## Ag2Zn2AlGaTe6 [P1], at 3 GPa
HSE06 results
largest Al–ligand distance in the first coordination shell: 2.641 Å
(V − V0)/V0: -5.616 %

## InSn [P-6m2]
HSE06 results
volume: 27 Å³/atom